| Formula | Symmetry | Theory | Remark | Incompressibility [GPa] |
|---|---|---|---|---|
| AgHg2GaS4 | Pmn21 | SevenNet-l3i5 (machine-learned potential) | - | 53 |
| wurtzite SiGe | P63mc | PBE | - | 74 |
| BeCd3Se3Te | No. 156 | PET-OMAD-S (machine-learned potential) | - | 52 |
| GaSrNO2 | No. 123 | PET-OMat-S (machine-learned potential) | - | 117 |
| BiSbS3 | R3m | SevenNet-l3i5+D3(BJ) (machine-learned potential) | - | 42 |
| MoZrCN | No. 160 | LDA | - | 310 |
| Li-Zn compound Li3Zn | No. 225 | PBEsol | - | 25 |
| Co-Pt-Pd compound Co3Pt2Pd2 | No. 139 | EAM (force field) | doubtful: it relaxed to a cell whose proportions differ from the given one's by over 8% | 232 |
| GeSi5N8 | No. 166 | PBE | - | 280 |
| Hg3S2Se | No. 119 | Stillinger-Weber (force field) | - | 62 |
| TiZr2SiO8 | No. 65 | PBE | - | 216 |
| ReSTe | No. 186 | PBE+D3(BJ) | - | 59 |